DFT results

Ag2Nb3Se6 (silver niobium selenide) (Pbcn), (001) slab | r2SCAN meta-GGA | work function 4.59 eV
Zr15WN16 (zirconium tungsten nitride) (P-6m2) | r2SCAN meta-GGA | shear modulus 167 GPa | Young's modulus 414 GPa